## ScMgRhSn in F-43m, gap: HSE06, wavelength: 365, period: 100, width: 30, height: 150
PBEsol with the gap of HSE06, with independent particles results
refractive index n of the film at 365 nm: 4.13
365 nm k value of the film: 2.69